2H-MoSe2 [P63/mmc], Mn on Mo's site, with the pure elements as reservoirs by HSE06 hybrid DFT (remark: a hybrid suits this metal reservoir poorly; not checked against measurements) => E_form (E_F at midgap) 1.94 eV, energetically most favorable charge state, Fermi level halfway between VBM and CBM 0.00 e, formation energy in the +1 charge state with the Fermi level at the valence band maximum 1.63 eV, formation energy in the 0 charge state with the Fermi level at the valence band maximum 1.94 eV, formation energy in the -1 charge state with the Fermi level at the valence band maximum 2.72 eV, formation energy in the -3 charge state with the Fermi level at the valence band maximum 5.02 eV
a shorted capacitor of tetragonal (P4mm) PbTiO3 (001) on SrO-ended SrRuO3(001) and under SrO-ended SrMoO3(001), 17 cation planes thick, ending in TiO2, cubic perovskite SrRuO3 and cubic perovskite SrMoO3 strained to fit the film, abrupt single-domain model, polarized away from the top interface by RPBE on r2SCAN+rVV10 geometries (remark: not checked against measurements; carriers spilled into the film in r2SCAN+rVV10, so barriers and fields reflect a pinned band edge, not the interface) => E_z in the film (+z along the out-of-plane polarization) -3.2 MV/cm
β-Ga2O3 [C2/m], P on O's site, on the O site with 4 Ga neighbours at a mean 2.01 Å, net spin 0 μB at charge +5 and 1 μB at charge +4 by DD-r2SCAN (remark: it has rearranged away from the named sites; the same atoms are lower as another defect; one charge is never the lowest (negative U); an unsure charge correction) => generalized coordinate change ΔQ, charge states +5/+4 4.23 amu^½ Å, maximum ionic displacement between the +5 and +4 charge states 0.45 angstrom
SiO2 on the (110) surface of Si0.75Ge0.25 constrained in plane to the silicon lattice, O atom (bonded to 2 Si at 1.61 Å with an angle of 146°; 3.5 Å from the defect's centre; 5.0 Å into the amorphous SiO2 from the interface) at an O vacancy (charge 0; 3.4 Å into the amorphous SiO2 from the interface) in a stack by HSE06 ΔSCF (remark: atoms' shifts narrowly missed their lab check; one small model of the interface) => ΔBE (O 1s, same atom, with defect minus without) -0.11 eV
aqueous species Au(C2H8N2)(OH)(H2O)²⁺, square planar, singlet, ligand bound by 2 amine N; ligand, in any protonation state: ethylenediamine by B3LYP-D4/C-PCM with 12 explicit outer waters => d_av(Au–N_amine) 2.042 angstrom, mean Au–O(hydroxo) distance 1.998 angstrom, mean gold–oxygen distance for inner-sphere water ligands 2.047 angstrom, H-bond count with outer waters (solute as donor) 7, total number of HBs accepted from the outer solvating waters 2
O substituting for N at the Σ7 (21-30) twin boundary in WC-type TaN, substituting on the most compressed N site, one solute atom per 0.90 nm² by r2SCAN meta-GGA (remark: not checked against measurements) => solute segregation energy, referenced to a substitutional site in bulk TaN (negative values favour segregation) -1.18 eV
amorphous In-Ga-Zn oxide (In:Ga:Zn = 1:1:4), O atom (bonded to 1 Ga and 2 Zn at 1.85 to 1.92 Å), defect-free, quenched sample 5 by HSE06 on r2SCAN geometries (remark: such values missed their lab check; a learned potential made the glass) => oxygen-17 quadrupolar coupling C_Q 6.11 MHz
gaseous WOCl3, name: trichlorooxotungsten by binary-encounter-Bethe (BEB) theory on G0W0 levels//ωB97X-D3(BJ) (remark: not checked against measurements) => Maxwellian-averaged ionization rate coefficient at an electron temperature of 2 eV 3.1e-16 m³/s, Maxwellian-averaged ionization rate coefficient at an electron temperature of 3 eV 2.8e-15 m³/s, Maxwellian-averaged ionization rate coefficient at an electron temperature of 5 eV 2e-14 m³/s, Maxwellian-averaged ionization rate coefficient at an electron temperature of 10 eV 1.1e-13 m³/s
TaN/o-Hf0.5Zr0.5O2/TaN stack in short circuit ((001)-oriented Pca2_1 film, Ta-terminated (111) electrodes), abrupt-interface monodomain model, ordered alloy 8 cation planes thick, TaN (rock salt) epitaxially strained to the film, P vs. cubic fluorite, added F coverage of 1/2 per outermost cation at the upper interface, P toward the lower interface by RPBE on r2SCAN+rVV10 geometries (remark: not checked against measurements; an electrode reconstructed; an electrode reconstructed in the reference capacitor; includes any change in the interface's reconstruction) => energy change from the stoichiometric interface (relative to F2 at 0 K, uncorrected) -3.42 eV per F added
CH3 adsorbed on Rh(111) precovered with 1.9 (MeCp) per nm², 1.57 nm² cell by RPBE//rev-vdW-DF2 (remark: the same calculation in rev-vdW-DF2 missed its lab check on clean surfaces) => adsorption energy (negative values indicate binding) -1.45 eV
α-cristobalite SiO2 (101) with silanol number α_OH = 4.9 nm⁻² (single silanols), C atom (in C2H6OSSb; bonded to 2 H, O and C) of the adsorbed product of the step O-Sb(OEt)2* + H2S → O-Sb(OEt)(SH)* + EtOH (earlier: Sb(OEt)3 binds at O-H and loses OEt as EtOH), adsorbate coverage of 0.61 per nm² by HSE06 ΔSCF on r2SCAN+rVV10 geometries (remark: its lab check passed, but had no case like this; the product may have lower forms; less sure, as electrons probably drifted into a level that the hole pulls down) => C 1s binding energy (referenced to the vacuum level of the adsorbate-free surface, calibrated to one measured line) 292.03 eV
methyl-terminated OSG (SiCOH) with Me/Si ≈ 0.33 (Si30C10O55H30 cell), reaction Si-O + HBr → Si-Br + H-O of one molecule with one Si-O bond, attack at Si bearing 3 O and 1 C, leaving O attached to 2 Si with a bond angle of 151°, at one 1.63 Å bond selected for a low-energy product by rev-vdW-DF2 on r2SCAN+rVV10 geometries (remark: barely checked against measurements; the glass is a bond-switching model; probably about 0.2 eV too low, to judge by coupled cluster on molecules) => saddle-point energy (isolated molecule + pristine glass taken as zero) 0.93 eV, E_TS − E(lowest state of the molecule beside the bond) 0.82 eV
the gas-phase dissociative ionization e⁻ + Co(EtCp)(OH) → Co(EtCp) + OH⁺ + 2 e⁻ by B2GP-PLYP-D3(BJ)//ωB97X-D3(BJ) (remark: not checked against measurements) => thermochemical threshold at 0 K 16.87 eV
(0001) surface of GaN, three quarters of its topmost gallium atoms capped by NH2 and the remainder by NH3, after exchanging 5.7 NH2 per square nanometer for bromine, removal of one surface atom as GaBr3(g), 1.05 nm² surface cell by r2SCAN+rVV10 (remark: not checked against measurements; a rebuilt layer, which a real surface needn't reach; an upper bound; the polar slab has an unscreened field) => minimum removal energy over the sites sampled, any ligands coming from the surface 4.82 eV
Ga1 In1 O4 Zn1 [P2/m], complex formed by substitutional Al on the Zn site and substitutional Li on the Zn site, Ga and Zn ordered in rows, charge +1, spin 1/2, about C1 symmetry, nucleus: Al with 5 O at 1.80 to 2.09 Å, part of the defect, 4.14 Å from the atom with the most spin by PBEsol on HSE06 geometries => ²⁷Al nuclear quadrupole coupling constant (NQCC) 3.97 MHz, Voronoi spin population of the atom 0.000 electrons
aqueous-phase scission of the silicon–nitrogen bond in Si(OH)3-N(CH3)SiH3 (a molecular model for SiCN) by the F⁻ ion, 3 additional explicit water molecules, 1 M etchant, associative mechanism by r2SCAN-D4/SMD//B3LYP-D4 (remark: this method missed its lab check) => Gibbs free energy of the reactant complex relative to the separated reactants at 25 °C 5.9 kJ/mol, relative Gibbs energy of TS1 (Si-F formation, 25 °C, separated reactants taken as zero) 44.5 kJ/mol, G(first intermediate, adduct) − G(separated reactants) at 25 °C 29.7 kJ/mol, Gibbs free energy of the second transition state (H transfer) relative to the separated reactants at 25 °C 48.4 kJ/mol, free energy of intermediate 2 (an adduct) with respect to the isolated reactants at 25 °C 38.8 kJ/mol, Gibbs free energy of TS3 (H transfer) relative to the separated reactants at 25 °C 40.2 kJ/mol